- aqueous-phase reaction [Cd(H$_2$O)$_7$]²⁺ + C$_2$H$_8$N$_2$ → [Cd(C$_2$H$_8$N$_2$)(H$_2$O)$_4$]²⁺ + 3 H$_2$O, ligand, in any protonation state: ethylenediamine: LC-ωPBE-D3(BJ)/SMD//B3LYP-D4 with no outer waters (remark: the same calculation in ωB97M-V/SMD missed its lab check; the method's mean absolute error on like measurements is 8.8 log units) lg K for complex formation at 25 °C 15.0
- amorphous Ga2O3, nearest metal to an H on metal at an O vacancy holding one H (charge -1; with two electrons trapped on metals): r²SCAN (remark: such values missed their lab check; a learned potential made the glass; some sites include a lasting rearrangement of the glass; most sites are probably less stable than at charge +1) arithmetic mean of the unsigned ⁷¹Ga quadrupole couplings C_Q (eQV_zz/h) at 10 such gallium sites 24.2 MHz, ⁷¹Ga nuclear quadrupole coupling constant C_Q (smallest absolute value, 10 sites with Ga in that position) 15.1 MHz, absolute ⁷¹Ga C_Q (highest of 10 sites where that metal is Ga) 39.4 MHz, 1σ variability of the ⁷¹Ga QCC magnitude (C_Q) among 10 Ga sites 9.1 MHz, size of the quadrupole coupling C_Q of ⁷¹Ga (mean over the 3 sites where it's bonded to 3 O and 1 H) 19.7 MHz, size of the quadrupole coupling C_Q of ⁷¹Ga (mean over the 7 sites where it's bonded to 4 O and 1 H) 26.1 MHz
- alpha-GeSe (Pnma), W substitutional on Ge (WGe): r2SCAN+rVV10 (remark: this charge state isn't settled) nearest-neighbour W–Ge distance, charge state -2 2.46 angstrom, tungsten displacement from the lattice site in the -2 charge state 0.89 angstrom
- gaseous BMeI2⁺, doublet, rearranged, cation of: diiodo(methyl)borane: ωB97X-D3(BJ) B–C interatomic distance 1.523 angstrom, closest B-I distance 2.123 angstrom